Calculated properties

- rhombohedral LaAlO3 (R-3c), F on O's site next to a vacancy of La, in its lowest form at each charge: HSE06 (remark: rough, as the host's stress is far from linear; it may have changed its form; not checked against measurements) formation energy at -2% (001) biaxial strain relative to the unstrained crystal, charge state -2, Fermi level at the valence band maximum -69 meV, ΔE_form (+1% strain, uniaxial stress ∥ [100], q = -2, EF at VBM, most stable orientation) -65 meV
- monoclinic HfO2 (P21/c), Si on Hf's site next to W on Hf's site, in its lowest form at each charge: HSE06 (remark: the supercell may bias an open shell's anisotropy; it may have changed its form; not checked against measurements) strain-induced shift in formation energy under -2% in-plane biaxial strain on (001), charge state q = 0 -569 meV